First-principles data

Within DFT (PBEsol), lithium yttrium copper phosphide (LiYCu2P2) in P-3m1, trigonal (after r2SCAN structural relaxation) is found to have a ballistic conductance per unit area across the (0001) plane of 0.135 ×10¹⁵ S/m², a ballistic conductance per unit area across the (10-10) plane of 0.115 ×10¹⁵ S/m², a ballistic conductance per unit area across the (11-20) plane of 0.116 ×10¹⁵ S/m² and a ballistic conductance per unit area across the (10-11) plane of 0.116 ×10¹⁵ S/m².
Rb2SbBr6 in Fm-3m, cubic (after r2SCAN structural relaxation) was studied in r2SCAN + SOC (remark: without dispersion, so weakly bound layers or chains may lie too far apart), where its ballistic conductance per unit area across the (001) plane equals 0.102 ×10¹⁵ S/m², its ballistic conductance per unit area across the (110) plane equals 0.117 ×10¹⁵ S/m² and its ballistic conductance per unit area across the (111) plane equals 0.122 ×10¹⁵ S/m².
Within LAK, TaRhSi in Pnma (r2SCAN structure, axes b < a < c) is found to have a ballistic conductance per unit area across the (001) plane of 0.131 ×10¹⁵ S/m², a ballistic conductance per unit area across the (100) plane of 0.128 ×10¹⁵ S/m², a ballistic conductance per unit area across the (010) plane of 0.159 ×10¹⁵ S/m², a ballistic conductance per unit area across the (110) plane of 0.149 ×10¹⁵ S/m², a ballistic conductance per unit area across the (101) plane of 0.126 ×10¹⁵ S/m² and a ballistic conductance per unit area across the (011) plane of 0.154 ×10¹⁵ S/m².
intermetallic La2Ni3 in Cmce, orthorhombic (r2SCAN-optimized geometry with lattice parameters a < c < b) was studied in r2SCAN + SOC, where its ballistic conductance per unit area across the (111) plane equals 0.455 ×10¹⁵ S/m².
orthorhombic Y3Ge5 (r2SCAN-optimized geometry with lattice parameters a < c < b) was studied in r2SCAN + SOC, where its ballistic conductance per unit area across the (001) plane equals 0.142 ×10¹⁵ S/m², its ballistic conductance per unit area across the (100) plane equals 0.205 ×10¹⁵ S/m², its ballistic conductance per unit area across the (010) plane equals 0.317 ×10¹⁵ S/m², its ballistic conductance per unit area across the (110) plane equals 0.223 ×10¹⁵ S/m², its ballistic conductance per unit area across the (101) plane equals 0.207 ×10¹⁵ S/m² and its ballistic conductance per unit area across the (011) plane equals 0.240 ×10¹⁵ S/m².
Within LAK, C54 TiGe2 (r²SCAN geometry, a < b < c setting) is found to have a ballistic conductance per unit area across the (001) plane of 0.474 ×10¹⁵ S/m², a ballistic conductance per unit area across the (100) plane of 0.580 ×10¹⁵ S/m², a ballistic conductance per unit area across the (010) plane of 0.503 ×10¹⁵ S/m², a ballistic conductance per unit area across the (110) plane of 0.560 ×10¹⁵ S/m², a ballistic conductance per unit area across the (101) plane of 0.550 ×10¹⁵ S/m² and a ballistic conductance per unit area across the (011) plane of 0.531 ×10¹⁵ S/m².
Within r2SCAN + SOC, scandium ruthenium phosphide (ScRuP) in P-62m, hexagonal (after r2SCAN structural relaxation) is found to have a ballistic conductance per unit area across the (0001) plane of 0.811 ×10¹⁵ S/m², a ballistic conductance per unit area across the (10-10) plane of 0.137 ×10¹⁵ S/m², a ballistic conductance per unit area across the (11-20) plane of 0.136 ×10¹⁵ S/m² and a ballistic conductance per unit area across the (10-11) plane of 0.688 ×10¹⁵ S/m².
Within LAK, NbRh3 in P63/mmc (remark: not checked against measurements) is found to have a ballistic conductance per unit area across the (0001) plane of 0.813 ×10¹⁵ S/m², a ballistic conductance per unit area across the (10-10) plane of 0.743 ×10¹⁵ S/m², a ballistic conductance per unit area across the (11-20) plane of 0.739 ×10¹⁵ S/m², a ballistic conductance per unit area across the (10-11) plane of 0.867 ×10¹⁵ S/m² and a ballistic conductance per area, mean over all planes of 0.818 ×10¹⁵ S/m².
CaAg in Cmcm was studied in DFT (PBEsol) (remark: not checked against measurements), where its ballistic conductance per unit area across the (001) plane equals 0.658 ×10¹⁵ S/m², its ballistic conductance per unit area across the (100) plane equals 0.435 ×10¹⁵ S/m², its ballistic conductance per unit area across the (010) plane equals 0.483 ×10¹⁵ S/m², its ballistic conductance per unit area across the (110) plane equals 0.451 ×10¹⁵ S/m², its ballistic conductance per unit area across the (101) plane equals 0.598 ×10¹⁵ S/m² and its ballistic conductance per unit area across the (011) plane equals 0.642 ×10¹⁵ S/m².
yttrium rhenium carbide (Y2ReC2) in Pnma, orthorhombic (after r2SCAN structural relaxation, unit cell with b < a < c) was studied in DFT (r2SCAN), where its ballistic conductance per unit area across the (001) plane equals 0.230 ×10¹⁵ S/m², its ballistic conductance per unit area across the (100) plane equals 0.346 ×10¹⁵ S/m², its ballistic conductance per unit area across the (010) plane equals 0.244 ×10¹⁵ S/m², its ballistic conductance per unit area across the (110) plane equals 0.311 ×10¹⁵ S/m², its ballistic conductance per unit area across the (101) plane equals 0.308 ×10¹⁵ S/m² and its ballistic conductance per unit area across the (011) plane equals 0.267 ×10¹⁵ S/m².
BaPt2 in Fd-3m (r2SCAN structure) was studied in hybrid DFT (HSE06), where its ballistic conductance per unit area across the (001) plane equals 0.255 ×10¹⁵ S/m², its ballistic conductance per unit area across the (110) plane equals 0.255 ×10¹⁵ S/m² and its ballistic conductance per unit area across the (111) plane equals 0.250 ×10¹⁵ S/m².
Within DFT (PBEsol), orthorhombic PtGe (after r2SCAN structural relaxation, unit cell with b < a < c) is found to have a ballistic conductance per unit area across the (001) plane of 0.385 ×10¹⁵ S/m², a ballistic conductance per unit area across the (100) plane of 0.373 ×10¹⁵ S/m², a ballistic conductance per unit area across the (010) plane of 0.436 ×10¹⁵ S/m², a ballistic conductance per unit area across the (110) plane of 0.433 ×10¹⁵ S/m², a ballistic conductance per unit area across the (101) plane of 0.395 ×10¹⁵ S/m² and a ballistic conductance per unit area across the (011) plane of 0.430 ×10¹⁵ S/m².
Within r2SCAN + SOC, C15 TaV2 in Fd-3m, cubic (after r2SCAN structural relaxation) is found to have a ballistic conductance per unit area across the (001) plane of 0.694 ×10¹⁵ S/m², a ballistic conductance per unit area across the (110) plane of 0.699 ×10¹⁵ S/m² and a ballistic conductance per unit area across the (111) plane of 0.696 ×10¹⁵ S/m².
lanthanum magnesium silicide (LaMgSi2) in I4_1/amd, tetragonal (after r2SCAN structural relaxation) was studied in DFT (r2SCAN), where its ballistic conductance per unit area across the (001) plane equals 0.131 ×10¹⁵ S/m², its ballistic conductance per unit area across the (100) plane equals 0.248 ×10¹⁵ S/m², its ballistic conductance per unit area across the (110) plane equals 0.248 ×10¹⁵ S/m², its ballistic conductance per unit area across the (101) plane equals 0.248 ×10¹⁵ S/m² and its ballistic conductance per unit area across the (111) plane equals 0.248 ×10¹⁵ S/m².
Within r2SCAN + SOC, scandium palladium silicide (Sc5Pd4Si6) in Immm, orthorhombic (r²SCAN geometry, a < b < c setting) is found to have a ballistic conductance per unit area across the (001) plane of 0.135 ×10¹⁵ S/m², a ballistic conductance per unit area across the (100) plane of 0.268 ×10¹⁵ S/m², a ballistic conductance per unit area across the (010) plane of 0.184 ×10¹⁵ S/m², a ballistic conductance per unit area across the (110) plane of 0.255 ×10¹⁵ S/m², a ballistic conductance per unit area across the (101) plane of 0.260 ×10¹⁵ S/m² and a ballistic conductance per unit area across the (011) plane of 0.173 ×10¹⁵ S/m².
Within DFT (r2SCAN), B2 NiAl in Pm-3m, cubic (after r2SCAN structural relaxation) is found to have a ballistic conductance per unit area across the (001) plane of 0.984 ×10¹⁵ S/m², a ballistic conductance per unit area across the (110) plane of 1.03 ×10¹⁵ S/m² and a ballistic conductance per unit area across the (111) plane of 1.08 ×10¹⁵ S/m².
Within r2SCAN + SOC, intermetallic CaAu5 in F-43m, cubic (after r2SCAN structural relaxation) is found to have a ballistic conductance per unit area across the (001) plane of 0.373 ×10¹⁵ S/m², a ballistic conductance per unit area across the (110) plane of 0.378 ×10¹⁵ S/m² and a ballistic conductance per unit area across the (111) plane of 0.380 ×10¹⁵ S/m².
lanthanum telluride (LaTe3) in Cmcm, orthorhombic (r2SCAN-optimized geometry with lattice parameters a < c < b) was studied in DFT (PBEsol) (remark: without dispersion, so weakly bound layers or chains may lie too far apart), where its ballistic conductance per unit area across the (111) plane equals 0.391 ×10¹⁵ S/m².
Within DFT (PBEsol), ZrPdGe in Pnma (r2SCAN structure, axes b < a < c) (remark: its Fermi surface is small, so slight doping could change this greatly) is found to have a ballistic conductance per unit area across the (111) plane of 0.0525 ×10¹⁵ S/m².
InMo6Se8 Chevrel phase (after r2SCAN structural relaxation) was studied in r2SCAN + SOC, where its ballistic conductance per unit area across the (0001) plane equals 0.171 ×10¹⁵ S/m², its ballistic conductance per unit area across the (10-10) plane equals 0.160 ×10¹⁵ S/m², its ballistic conductance per unit area across the (11-20) plane equals 0.162 ×10¹⁵ S/m² and its ballistic conductance per unit area across the (10-11) plane equals 0.164 ×10¹⁵ S/m².
Within LAK, platinum gallium phosphide (Pt5GaP) in P4/mmm, tetragonal (after r2SCAN structural relaxation) (remark: the lattice has imaginary phonons at 295 K in one or more functionals) is found to have a ballistic conductance per unit area across the (001) plane of 0.213 ×10¹⁵ S/m², a ballistic conductance per unit area across the (100) plane of 0.187 ×10¹⁵ S/m², a ballistic conductance per unit area across the (110) plane of 0.192 ×10¹⁵ S/m², a ballistic conductance per unit area across the (101) plane of 0.202 ×10¹⁵ S/m² and a ballistic conductance per unit area across the (111) plane of 0.198 ×10¹⁵ S/m².
yttrium cobalt silicide (YCoSi2) in Cmcm, orthorhombic (crystal structure from r2SCAN, cell edges c, a, b in order of increasing length) was studied in DFT (r2SCAN), where its ballistic conductance per unit area across the (111) plane equals 0.688 ×10¹⁵ S/m².
Within DFT (r2SCAN), B19 AuCd (remark: not checked against measurements) is found to have a ballistic conductance per unit area across the (111) plane of 0.794 ×10¹⁵ S/m² and a ballistic conductance per area, mean over all planes of 0.806 ×10¹⁵ S/m².
LuOs2Si2 in I4/mmm was studied in DFT (r2SCAN) (remark: not checked against measurements), where its ballistic conductance per unit area across the (001) plane equals 0.689 ×10¹⁵ S/m², its ballistic conductance per unit area across the (100) plane equals 0.596 ×10¹⁵ S/m², its ballistic conductance per unit area across the (110) plane equals 0.565 ×10¹⁵ S/m², its ballistic conductance per unit area across the (101) plane equals 0.621 ×10¹⁵ S/m², its ballistic conductance per unit area across the (111) plane equals 0.574 ×10¹⁵ S/m² and its ballistic conductance per area, mean over all planes equals 0.633 ×10¹⁵ S/m².
intermetallic MoNi3 in Pmmn, orthorhombic (with b the longer of the a and b axes) was studied in hybrid DFT (HSE06) (remark: not checked against measurements; this method has a lower state, which isn't used), where its ballistic conductance per unit area across the (001) plane equals 0.408 ×10¹⁵ S/m², its ballistic conductance per unit area across the (100) plane equals 0.409 ×10¹⁵ S/m², its ballistic conductance per unit area across the (010) plane equals 1.21 ×10¹⁵ S/m², its ballistic conductance per unit area across the (110) plane equals 0.813 ×10¹⁵ S/m², its ballistic conductance per unit area across the (101) plane equals 0.428 ×10¹⁵ S/m² and its ballistic conductance per unit area across the (011) plane equals 0.839 ×10¹⁵ S/m².
antiperovskite Ti3InC in Pm-3m, cubic (after r2SCAN structural relaxation) was studied in r2SCAN + SOC, where its ballistic conductance per unit area across the (001) plane equals 0.467 ×10¹⁵ S/m², its ballistic conductance per unit area across the (110) plane equals 0.441 ×10¹⁵ S/m² and its ballistic conductance per unit area across the (111) plane equals 0.439 ×10¹⁵ S/m².
NbPtGe in Pnma (r2SCAN structure, axes b < a < c) was studied in DFT (PBEsol), where its ballistic conductance per unit area across the (111) plane equals 0.361 ×10¹⁵ S/m².
Within DFT (r2SCAN), barium palladium boride (BaPd4B) in Pnma, orthorhombic (after r2SCAN structural relaxation, unit cell with b < a < c) is found to have a ballistic conductance per unit area across the (111) plane of 0.266 ×10¹⁵ S/m².
Within DFT (r2SCAN), L10 PtZn in P4/mmm (r2SCAN structure) is found to have a ballistic conductance per unit area across the (001) plane of 0.857 ×10¹⁵ S/m², a ballistic conductance per unit area across the (100) plane of 0.659 ×10¹⁵ S/m², a ballistic conductance per unit area across the (110) plane of 0.606 ×10¹⁵ S/m², a ballistic conductance per unit area across the (101) plane of 0.718 ×10¹⁵ S/m² and a ballistic conductance per unit area across the (111) plane of 0.675 ×10¹⁵ S/m².
Within LAK, intermetallic Zr2Au in I4/mmm, tetragonal (after r2SCAN structural relaxation) (remark: the lattice has imaginary phonons at 295 K in one or more functionals) is found to have a ballistic conductance per unit area across the (001) plane of 0.329 ×10¹⁵ S/m², a ballistic conductance per unit area across the (100) plane of 0.383 ×10¹⁵ S/m², a ballistic conductance per unit area across the (110) plane of 0.377 ×10¹⁵ S/m², a ballistic conductance per unit area across the (101) plane of 0.378 ×10¹⁵ S/m² and a ballistic conductance per unit area across the (111) plane of 0.376 ×10¹⁵ S/m².
IrGe in Pnma (r2SCAN structure, axes b < a < c) was studied in LAK, where its ballistic conductance per unit area across the (001) plane equals 0.645 ×10¹⁵ S/m², its ballistic conductance per unit area across the (100) plane equals 0.509 ×10¹⁵ S/m², its ballistic conductance per unit area across the (010) plane equals 0.795 ×10¹⁵ S/m², its ballistic conductance per unit area across the (110) plane equals 0.752 ×10¹⁵ S/m², its ballistic conductance per unit area across the (101) plane equals 0.539 ×10¹⁵ S/m² and its ballistic conductance per unit area across the (011) plane equals 0.797 ×10¹⁵ S/m².
Within DFT (PBEsol), yttrium platinum germanide (YPtGe) in Pnma, orthorhombic (after r2SCAN structural relaxation, unit cell with b < a < c) is found to have a ballistic conductance per unit area across the (001) plane of 0.350 ×10¹⁵ S/m², a ballistic conductance per unit area across the (100) plane of 0.405 ×10¹⁵ S/m², a ballistic conductance per unit area across the (010) plane of 0.536 ×10¹⁵ S/m², a ballistic conductance per unit area across the (110) plane of 0.499 ×10¹⁵ S/m², a ballistic conductance per unit area across the (101) plane of 0.385 ×10¹⁵ S/m² and a ballistic conductance per unit area across the (011) plane of 0.504 ×10¹⁵ S/m².